We ran r²SCAN on the (001) face of DyPd₂Si₂ (dysprosium palladium silicide) [I4/mmm, no. 139] (terminated by half a layer of Dy, with Si beneath) and found that its mean in-plane tensile surface stress is 0.7 N/m. When the (111) face of Ti₃ZnC (titanium zinc carbide) [Pm3̄m, no. 221] (terminated by half a layer of C, with Ti₃Zn beneath) is calculated with r²SCAN, the mean in-plane tensile surface stress is 1.6 N/m. When the (101) face of SrAu₂SnS₄ (strontium gold tin sulfide) [I222, no. 23] (terminated by half a layer of Au, with S beneath) is calculated with r2SCAN+rVV10, the mean in-plane tensile surface stress is -1.3 N/m. We ran r²SCAN on intermetallic TiNbSn(001) surface [Cmcm, no. 63] (TiNbSn-terminated, with TiNbSn beneath) and found that its mean in-plane tensile surface stress is 2.1 N/m. When intermetallic La₂IrAgZn(100) surface [P2₁/m, no. 11] (Zn-terminated, with Ag beneath) is calculated with r²SCAN, the mean in-plane tensile surface stress is -0.1 N/m. We ran r²SCAN on chalcopyrite copper gallium diselenide(110) surface (CuGaSe₂-terminated, with CuGaSe₂ beneath) and found that its mean in-plane tensile surface stress is 0.6 N/m. We ran r²SCAN on the (100) surface of YbIrIn5 [P4/mmm] (ending in half a plane of In over YbIrIn2) and found that its mean in-plane tensile surface stress is 1.2 N/m. When intermetallic Au₂MnAl(100) surface [Fm3̄m, no. 225] (terminated by half a layer of MnAl, with 2 Au beneath) is calculated with r²SCAN, the mean in-plane tensile surface stress is 1.1 N/m. When spinel ZnSc₂Se₄(111) surface (terminated by half a layer of Sc, with Zn beneath) is calculated with r²SCAN, the mean in-plane tensile surface stress is -0.3 N/m. When intermetallic Ni₂TaGa(111) surface [Fm3̄m, no. 225] (terminated by half a layer of Ga, with Ni beneath) is calculated with r²SCAN, the mean in-plane tensile surface stress is 1.7 N/m. When the (0001) face of BaPdWO₆ (barium palladium tungsten oxide) [P312, no. 149] (terminated by half a layer of Ba, with 3 O beneath) is calculated with r²SCAN, the mean in-plane tensile surface stress is -0.5 N/m. When YBi(AsO₄)₂(100) surface [I4̄m2, no. 119] (terminated by 2 O, with YBiAs₂O₄ beneath) is calculated with r²SCAN, the mean in-plane tensile surface stress is 1.0 N/m. We ran r²SCAN on Y₂Sc₄Ge₃O₂(103) surface [I4/mmm, no. 139] (Ge-terminated, with Sc beneath) and found that its mean in-plane tensile surface stress is 1.6 N/m. We ran r²SCAN on the (110) face of potassium tetrafluorocuprate(II) [Cmce, no. 64] (F-terminated, with KF beneath) and found that its mean in-plane tensile surface stress is 0.1 N/m. We ran r²SCAN on intermetallic LaPtZn₃(101) surface [Cmcm, no. 63] (Zn-terminated, with LaPtZn beneath) and found that its mean in-plane tensile surface stress is 0.6 N/m. We ran r²SCAN on NaCl-type zirconium monoarsenide(110) surface (ZrAs-terminated, with ZrAs beneath) and found that its mean in-plane tensile surface stress is 1.8 N/m.